Formula & System & Method & Remark & Result \\
\hline
extra K atom in OSG (SiCOH) in which one quarter of the bridges are CH$_2$ & charge +1, mean over cells & r2SCAN meta-GGA & the glass is a bond-switching model & Q$_{Bader}$(K) at the saddle point of the migration path 0.88 e; net spin moment at the migration saddle point 0 μB; distance from K to its nearest atom at the transition state of migration 2.48 angstrom; network deformation energy of the glass in the activated state of the diffusion hop 0.52 eV \\
K on W's site in amorphous WN & mean over sites & r2SCAN meta-GGA & a learned potential made the glass & electrons lost by K according to Bader charge analysis 0.67 e; volume of the Bader basin of K 12.9 Å3; magnetic moment per K atom 0.0 μB; minimum interatomic distance to K 2.35 angstrom \\
excess K atom in non-crystalline Al$_2$SiO$_5$ & charge +1, mean over cells & r2SCAN meta-GGA & a learned potential made the glass & Q$_{Bader}$(K) at the saddle point of the migration path 0.82 e; net spin moment at the migration saddle point 0 μB; distance from K to its nearest atom at the transition state of migration 2.35 angstrom; network deformation energy of the glass in the activated state of the diffusion hop 1.49 eV \\
isolated K atom on a suspended pristine 1T-PtSe$_2$ monolayer & where it lands & r²SCAN+rVV10 & - & electrons lost by K according to Bader charge analysis 0.87 e; nearest-neighbor K–Se distance 3.24 angstrom \\
one K atom on free-standing monolayer 1T-HfSe2 with two Se vacancies, one in each face and as close as they can be & where it lands & r²SCAN+rVV10 & - & electrons lost by K according to Bader charge analysis 0.87 e; Hirshfeld atomic spin moment, K 0.04 μB; net magnetic moment (spin) 1 μB; nearest-neighbor K–Se distance 3.45 angstrom; nearest-neighbor K–Hf distance 3.83 angstrom \\
one K atom on free-standing monolayer GaS with one S vacancy in the upper face & where it lands from above & r²SCAN+rVV10 & - & electrons lost by K according to Bader charge analysis 0.89 e; Hirshfeld atomic spin moment, K 0.01 μB; net magnetic moment (spin) 1 μB; nearest-neighbor K–S distance 3.21 angstrom; nearest-neighbor K–Ga distance 3.53 angstrom \\
excess K atom in non-crystalline Ta$_2$O$_5$ & charge +1, mean over cells' lowest sites & r2SCAN meta-GGA & a learned potential made the glass & electrons lost by K according to Bader charge analysis 0.87 e; net magnetic moment (spin) 0 μB \\
an extra K atom in amorphous La2Si2O7 & charge +1, mean over cells' lowest sites & r2SCAN meta-GGA & a learned potential made the glass & electrons lost by K according to Bader charge analysis 0.84 e; net magnetic moment (spin) 0 μB \\
single K atom on freestanding GaSe monolayer with one Se vacancy in the top Se layer & where it lands from above & r²SCAN+rVV10 & - & electrons lost by K according to Bader charge analysis 0.88 e; Hirshfeld atomic spin moment, K 0.01 μB; net magnetic moment (spin) 1 μB; nearest-neighbor K–Se distance 3.35 angstrom; nearest-neighbor K–Ga distance 3.54 angstrom \\
single K adatom on suspended graphene containing a divacancy with its 4 edge atoms alternately replaced by N and O & where it lands & r²SCAN+rVV10 & - & electrons lost by K according to Bader charge analysis 0.89 e; Hirshfeld atomic spin moment, K 0.00 μB; net magnetic moment (spin) 0 μB; nearest-neighbor K–N distance 2.62 angstrom; nearest-neighbor K–O distance 2.65 angstrom \\
an extra K atom in organosilicate glass (SiCOH) with one methyl group to each Si & charge +1, mean over cells' lowest sites & r2SCAN meta-GGA & the glass is a bond-switching model & electrons lost by K according to Bader charge analysis 0.89 e; net magnetic moment (spin) 0 μB \\
interstitial metal atom, K, in organosilicate low-k dielectric (SiCOH) with [CH3]/[Si] = 2/3 & charge +1, mean over cells' lowest sites & r2SCAN meta-GGA & the glass is a bond-switching model & electrons lost by K according to Bader charge analysis 0.91 e; net magnetic moment (spin) 0 μB \\